DFT results

formula  system  functional  ¹¹B quadrupolar coupling constant C$_{Q}$ [MHz]  site spin magnetisation (Voronoi-cell integration) [electrons]
c-BN  B$_{\mathrm{N}}$ center, charge -1, spin 1/2, about C3v symmetry, nucleus: B with 4 B at 1.60 to 1.73 Å, part of the defect and with the most spin  r2SCAN on HSE06 geometries  3.70  0.342